Calculated properties

Formula	Case	Theory	Remark	Principal ⁹¹Zr hyperfine value (smallest in size) [MHz]	Principal ⁹¹Zr hyperfine value (middle in size) [MHz]	Principal ⁹¹Zr hyperfine value (largest in size) [MHz]
monoclinic ZrO$_2$	N–La complex (NO–LaZr), charge +1, spin 1/2, on the O site with 3 Zr at a mean 2.09 Å, about C1 symmetry, nucleus: Zr with 7 O at 2.04 to 2.31 Å, 3.15 Å from the atom with the most spin	HSE06	the isotropic part is numerically unsure by about 3 MHz; the isotropic part lacks core polarization	-13.5	-13.9	-22.0